Compound  Case  Theory  Remark  Result
H-terminated Si(110)  reaction SiCl4(g) + H* → SiCl3* + HCl(g) (exchange with a surface group; the two bonds swap partners) at a surface Si atom, 1.25 nm² simulation cell  transition-state theory on HSE06-D3(BJ)//r²SCAN+rVV10  not checked against measurements; another reaction may be faster  base-10 logarithm of the rate constant (s⁻¹) at 800 °C, with the adsorbed state as the initial state 0.4; base-10 logarithm of the rate constant (s⁻¹) at 1000 °C, with the adsorbed state as the initial state 2.4
α-cristobalite SiO2(101) with 4.9 single silanols per nm²  reaction O-H* + MoOCl4 → O-MoCl4(OH)* (addition across a double bond), 1.63 nm² cell  transition-state theory on rev-vdW-DF2//r²SCAN+rVV10  not checked against measurements; a higher saddle may lie on the way  base-10 logarithm of the rate constant (s⁻¹) at 300 °C, with the adsorbed state as the initial state 3.4; base-10 logarithm of the rate constant (s⁻¹) at 400 °C, with the adsorbed state as the initial state 4.8
hydroxylated (0001) surface of α-Al2O3 with a bridging OH density of 15.3 nm⁻²  reaction O-H* + (O)2AlMe* → (O)3Al* + CH4 (later ligand exchange; following O-H* + AlMe3 → O-AlMe2* + CH4 and then O-H* + O-AlMe2* → (O)2AlMe* + CH4; the grafted Al is bonded to one Al, two O and one OH of the surface), 1.37 nm² simulation cell  transition-state theory on RPBE//r²SCAN+rVV10  r2SCAN+rVV10 missed its lab check on barriers  base-10 logarithm of the barrier-crossing rate constant in s⁻¹ at 100 °C -16.5; base-10 logarithm of the barrier-crossing rate constant in s⁻¹ at 200 °C -10.5; base-10 logarithm of the barrier-crossing rate constant in s⁻¹ at 300 °C -6.5; base-10 logarithm of the barrier-crossing rate constant in s⁻¹ at 400 °C -3.8
Si0.5Ge0.5(100)-2×1 with one Cl saturating the dangling bond of each dimer atom  etch step (*Ge)SiCl3 → *GeCl + SiCl2(g) (SiCl2 leaving; once the site has reacted with 2 Cl2), at the Si that starts bonded to Cl at 2.07, Cl at 2.07, Cl at 2.08, Cl at 2.69 and Ge at 2.55 Å, whose 2.07 Å bond breaks, whose 2.55 Å bond breaks, 1.22 nm² cell  transition-state theory on HSE06-D3(BJ)//r²SCAN+rVV10 with a ωB97M-V cluster correction  r2SCAN+rVV10 missed its lab check on barriers; includes the strain of a crowded layer; one random arrangement of the alloy  log₁₀[k(25 °C)/s⁻¹] for the barrier-crossing step -6.8; log₁₀[k(250 °C)/s⁻¹] for the barrier-crossing step 1.8; log₁₀[k(600 °C)/s⁻¹] for the barrier-crossing step 6.5